Simulation summary

We ran r²SCAN on La4Pd3Sn (space group Pmm2, orthorhombic) and found that its Im ε_inter at ħω = 3 eV is 11 and its Im ε_inter at ħω = 5 eV is 7.4. We ran r²SCAN on YScAu4Ga2 (space group R-3m, rhombohedral) and found that its Im ε_inter at ħω = 3 eV is 8.9 and its Im ε_inter at ħω = 5 eV is 8.9. When LiPa2Pt3 (space group C2/m, monoclinic) is calculated with r²SCAN, the Im ε_inter at ħω = 0.5 eV is 61, the Im ε_inter at ħω = 0.75 eV is 43, the Im ε_inter at ħω = 1 eV is 38, the Im ε_inter at ħω = 1.25 eV is 30, the Im ε_inter at ħω = 1.5 eV is 24 and the Im ε_inter at ħω = 2 eV is 20. When Ni2ZnAs (space group P21/c, monoclinic) is calculated with r²SCAN, the Im ε_inter at ħω = 3 eV is 15 and the Im ε_inter at ħω = 5 eV is 9.7. We ran r²SCAN on Cu14AlSi (space group Amm2, orthorhombic) and found that its Im ε_inter at ħω = 3 eV is 7.4 and its Im ε_inter at ħω = 5 eV is 6.6. We ran r²SCAN on TmIrGe (space group Pnma, orthorhombic) and found that its Im ε_inter at ħω = 0.5 eV is 22, its Im ε_inter at ħω = 0.75 eV is 25, its Im ε_inter at ħω = 1 eV is 22, its Im ε_inter at ħω = 1.25 eV is 22, its Im ε_inter at ħω = 1.5 eV is 19 and its Im ε_inter at ħω = 2 eV is 13. We ran r²SCAN on Zr2Pd2Ag (space group P4/mbm, tetragonal) and found that its Im ε_inter at ħω = 3 eV is 14 and its Im ε_inter at ħω = 5 eV is 9.4. When Ba2Ag3InBi4 (space group P-4m2, tetragonal) is calculated with r2SCAN+rVV10, the Im ε_inter at ħω = 0.5 eV is 26, the Im ε_inter at ħω = 0.75 eV is 14, the Im ε_inter at ħω = 1 eV is 12, the Im ε_inter at ħω = 1.25 eV is 12, the Im ε_inter at ħω = 1.5 eV is 15 and the Im ε_inter at ħω = 2 eV is 17. When BaY4Au5 (space group P4/mmm, tetragonal) is calculated with r²SCAN, the Im ε_inter at ħω = 0.5 eV is 108, the Im ε_inter at ħω = 0.75 eV is 44, the Im ε_inter at ħω = 1 eV is 23, the Im ε_inter at ħω = 1.25 eV is 13, the Im ε_inter at ħω = 1.5 eV is 8.2 and the Im ε_inter at ħω = 2 eV is 6.0. When Au5Zn4 (space group P63/mcm, hexagonal) is calculated with r²SCAN, the Im ε_inter at ħω = 3 eV is 7.4 and the Im ε_inter at ħω = 5 eV is 3.7. We ran r²SCAN on Nb2CS MAX phase (space group P63/mmc, hexagonal) and found that its Im ε_inter at ħω = 3 eV is 9.7 and its Im ε_inter at ħω = 5 eV is 11. When Ba3Sr2Al5Sn (space group P-6m2, hexagonal) is calculated with r²SCAN, the Im ε_inter at ħω = 0.5 eV is 21, the Im ε_inter at ħω = 0.75 eV is 26, the Im ε_inter at ħω = 1 eV is 31, the Im ε_inter at ħω = 1.25 eV is 28, the Im ε_inter at ħω = 1.5 eV is 19 and the Im ε_inter at ħω = 2 eV is 21. We ran r²SCAN on Ti4Rh7Si6 (space group Im-3m, cubic) and found that its Im ε_inter at ħω = 3 eV is 18 and its Im ε_inter at ħω = 5 eV is 9.5. When PdAu8Al2 (space group C2/m) is calculated with r²SCAN, the Im ε_inter at ħω = 0.5 eV is 90, the Im ε_inter at ħω = 0.75 eV is 58, the Im ε_inter at ħω = 1 eV is 31, the Im ε_inter at ħω = 1.25 eV is 18, the Im ε_inter at ħω = 1.5 eV is 13 and the Im ε_inter at ħω = 2 eV is 11. We ran r²SCAN on Y3CuIn3Ge2 (space group P-62m, hexagonal) and found that its Im ε_inter at ħω = 3 eV is 17 and its Im ε_inter at ħω = 5 eV is 6.5. We ran r²SCAN on Sc2AsSe (space group R-3m) and found that its Im ε_inter at ħω = 0.5 eV is 1.0, its Im ε_inter at ħω = 0.75 eV is 8.4, its Im ε_inter at ħω = 1 eV is 3.3, its Im ε_inter at ħω = 1.25 eV is 2.1, its Im ε_inter at ħω = 1.5 eV is 2.3 and its Im ε_inter at ħω = 2 eV is 4.9. When LaZnAl2 (space group Pnma, orthorhombic) is calculated with r²SCAN, the Im ε_inter at ħω = 0.5 eV is 50, the Im ε_inter at ħω = 0.75 eV is 29, the Im ε_inter at ħω = 1 eV is 21, the Im ε_inter at ħω = 1.25 eV is 22, the Im ε_inter at ħω = 1.5 eV is 22 and the Im ε_inter at ħω = 2 eV is 23. When Li2Pt3Sb2 (space group R3m, rhombohedral) is calculated with r²SCAN, the Im ε_inter at ħω = 0.5 eV is 71, the Im ε_inter at ħω = 0.75 eV is 51, the Im ε_inter at ħω = 1 eV is 32, the Im ε_inter at ħω = 1.25 eV is 25, the Im ε_inter at ħω = 1.5 eV is 22 and the Im ε_inter at ħω = 2 eV is 11. When Ru3Ir (space group P63/mmc) is calculated with r²SCAN, the Im ε_inter at ħω = 0.5 eV is 45, the Im ε_inter at ħω = 0.75 eV is 39, the Im ε_inter at ħω = 1 eV is 38, the Im ε_inter at ħω = 1.25 eV is 35, the Im ε_inter at ħω = 1.5 eV is 40 and the Im ε_inter at ħω = 2 eV is 48. When Sc3HfNi8 (space group R3m, rhombohedral) is calculated with r²SCAN, the Im ε_inter at ħω = 0.5 eV is 92, the Im ε_inter at ħω = 0.75 eV is 69, the Im ε_inter at ħω = 1 eV is 37, the Im ε_inter at ħω = 1.25 eV is 41, the Im ε_inter at ħω = 1.5 eV is 53 and the Im ε_inter at ħω = 2 eV is 19. When Ti2Mo (space group C2/m) is calculated with r²SCAN, the Im ε_inter at ħω = 0.5 eV is 104, the Im ε_inter at ħω = 0.75 eV is 66, the Im ε_inter at ħω = 1 eV is 44, the Im ε_inter at ħω = 1.25 eV is 33, the Im ε_inter at ħω = 1.5 eV is 30 and the Im ε_inter at ħω = 2 eV is 21. We ran r²SCAN on BaCu2Ga (space group Pmmn, orthorhombic) and found that its Im ε_inter at ħω = 3 eV is 5.4 and its Im ε_inter at ħω = 5 eV is 4.4. We ran r²SCAN on BaMg3Pd (space group Pm-3m) and found that its Im ε_inter at ħω = 3 eV is 10 and its Im ε_inter at ħω = 5 eV is 2.7. We ran r²SCAN on Pd12Sn3Sb (space group P4/mmm, tetragonal) and found that its Im ε_inter at ħω = 3 eV is 11 and its Im ε_inter at ħω = 5 eV is 6.3. We ran r²SCAN on NiIr (space group P4/mmm, tetragonal) and found that its Im ε_inter at ħω = 0.5 eV is 227, its Im ε_inter at ħω = 0.75 eV is 141, its Im ε_inter at ħω = 1 eV is 93, its Im ε_inter at ħω = 1.25 eV is 58, its Im ε_inter at ħω = 1.5 eV is 41 and its Im ε_inter at ħω = 2 eV is 28. We ran r²SCAN on LaAgZnAl2 (space group I-4m2, tetragonal) and found that its Im ε_inter at ħω = 0.5 eV is 35, its Im ε_inter at ħω = 0.75 eV is 25, its Im ε_inter at ħω = 1 eV is 21, its Im ε_inter at ħω = 1.25 eV is 16, its Im ε_inter at ħω = 1.5 eV is 17 and its Im ε_inter at ħω = 2 eV is 19. When BaInGe (space group P3m1, trigonal) is calculated with r²SCAN, the Im ε_inter at ħω = 0.5 eV is 0.96, the Im ε_inter at ħω = 0.75 eV is 5.0, the Im ε_inter at ħω = 1 eV is 6.8, the Im ε_inter at ħω = 1.25 eV is 6.1, the Im ε_inter at ħω = 1.5 eV is 12 and the Im ε_inter at ħω = 2 eV is 16. We ran r²SCAN on LaY3 (space group P-6m2) and found that its Im ε_inter at ħω = 0.5 eV is 52, its Im ε_inter at ħω = 0.75 eV is 31, its Im ε_inter at ħω = 1 eV is 30, its Im ε_inter at ħω = 1.25 eV is 30, its Im ε_inter at ħω = 1.5 eV is 29 and its Im ε_inter at ħω = 2 eV is 22. When La3PS2 (space group Immm, orthorhombic) is calculated with r2SCAN+rVV10, the Im ε_inter at ħω = 0.5 eV is 7.5, the Im ε_inter at ħω = 0.75 eV is 1.7, the Im ε_inter at ħω = 1 eV is 0.73, the Im ε_inter at ħω = 1.25 eV is 0.60, the Im ε_inter at ħω = 1.5 eV is 0.54 and the Im ε_inter at ħω = 2 eV is 1.0. When Zr4PdAu (space group Cmmm, orthorhombic) is calculated with r²SCAN, the Im ε_inter at ħω = 3 eV is 16 and the Im ε_inter at ħω = 5 eV is 9.7. When BaRhPdIn2 (space group P4/nmm, tetragonal) is calculated with r²SCAN, the Im ε_inter at ħω = 3 eV is 7.2 and the Im ε_inter at ħω = 5 eV is 3.8. We ran r²SCAN on Ca3Ni3Ga8 (space group Immm, orthorhombic) and found that its Im ε_inter at ħω = 0.5 eV is 65, its Im ε_inter at ħω = 0.75 eV is 38, its Im ε_inter at ħω = 1 eV is 32, its Im ε_inter at ħω = 1.25 eV is 35, its Im ε_inter at ħω = 1.5 eV is 27 and its Im ε_inter at ħω = 2 eV is 19.